DFT results

DFT-r2SCAN run on NaMnSeS in Pmmn finished: 3d-projected electron count per Mn site in the occupied bands = 5.2, centroid of the occupied Mn 3d PDOS (E_VBM = 0) = -3.18 eV, 4p-projected electron count per Se site in the occupied bands = 4.9, centroid of the occupied Se 4p PDOS (E_VBM = 0) = -2.41 eV, 3p-projected electron count per S site in the occupied bands = 5.0, centroid of the occupied S 3p PDOS (E_VBM = 0) = -2.89 eV
DFT-r2SCAN run on Ta3CAs in Cmcm finished: Fermi-level DOS projected onto Ta 5d orbitals (per eV per Ta atom) = 0.53, Fermi-level DOS projected onto C 2p orbitals (per eV per C atom) = 0.086, Fermi-level DOS projected onto As 4s orbitals (per eV per As atom) = 0.022, Fermi-level DOS projected onto As 4p orbitals (per eV per As atom) = 0.11
DFT-r2SCAN run on O13 Pb4 Sn3 W1 in R3m, rhombohedral finished: NN W–O separation = 1.89 Å, NN Sn–O separation = 2.04 Å, NN Pb–O separation = 2.28 Å
DFT-r2SCAN run on Co1 Cr4 V5 in P4/mmm, tetragonal finished: Bader volume averaged over V sites = 11.1 Å^3, Bader volume averaged over Cr sites = 13.7 Å^3, Bader volume averaged over Co sites = 14.5 Å^3